Computed values

## ordered Sr$_{1.5}$Ca$_{0.5}$AuO$_{2}$Cl (Pm)
DFT (PBEsol) results
energy of mixing from Ca2AuO2Cl and Sr2AuO2Cl in the R-3m structure: 6.684 meV/atom

## SrCaAuO$_{2}$Cl (P2/m)
hybrid DFT (HSE06) results
energy of mixing from Ca2AuO2Cl and Sr2AuO2Cl in the R-3m structure: 7.923 meV/atom

## ordered Sr$_{0.5}$Ca$_{1.5}$AuO$_{2}$Cl (Pm)
DFT (r2SCAN) results
energy of mixing from Ca2AuO2Cl and Sr2AuO2Cl in the R-3m structure: 8.028 meV/atom